Simulation summary

At the r2SCAN level, CuIrHf (space group Cmcm) (+1.6% biaxial strain parallel to (010)) shows an a-axis length of 4.261 Å, a b lattice parameter of 8.925 Å, a c-axis length of 5.139 Å, a crystal density of 14.76 g/cc, a mean NN distance of 2.641 Å and a distance from iridium to the closest atom in its first coordination shell of 2.642 Å.

According to PET-MAD-S 1.6 (machine-learned potential), ordered Mg0.5Zn0.5RuGa (space group P-3m1) has a G_VRH of 53.47 GPa, a Young's modulus (Voigt–Reuss–Hill average) of 142.2 GPa, a C11 of 253.4 GPa, a C12 of 102.2 GPa, a C13 of 81.29 GPa and a C33 of 221.7 GPa.

At the r²SCAN+SOC level, Cu2LaMg (space group R-3m) shows a D(E) averaged from about 0.2 eV below to about 0.2 eV above EF of 0.696 states/eV per atom and a mean Fermi speed of 4.718 10⁵ m/s.

At the PBEsol level, Hf4SiC2P (space group P-6m2) shows a volume per atom of 15.0 A^3/atom.

At the DSH level, ordered Sc0.75In0.25N (space group Cmmm) (+1.5% biaxial strain parallel to (001)) shows a calculated minimum direct energy gap of 2.009 eV.

At the rVV10 level, TiS3 (space group Cmcm) (+1.5% biaxial strain in the (010) plane, other dimensions held) shows a lowest ω_opt(Γ) (< 0 if imaginary) of 64.29 cm⁻¹.

At the WC level, Sc6Al2NO (space group Fm-3m) shows a formation energy from the elements of -1.38 eV/atom.

According to HSE06, ordered In0.4Ga0.4Al0.2P (space group I-4m2) has a calculated bandgap of 2.21 eV.

At the HSE12s level, IrPt3Si2 (space group P-4m2) (remark: without LO-TO splitting) shows a highest-frequency Γ mode without LO–TO splitting of 440 cm⁻¹.

According to PBEsol, ordered Al0.25Sc0.25In0.5N (space group C2/m) has a formation energy from the elements of -0.66 eV/atom.

According to HSE03, Ba2AuInO4 (space group P4/mmm) has a calculated minimum direct energy gap of 3.014 eV and a median optical transition energy E_med of 8.258 eV.

According to HSE06, LuYLi6As4 (space group C2/m) (+3% biaxial strain in (100), no Poisson relaxation) has a calculated bandgap of 0.70 eV.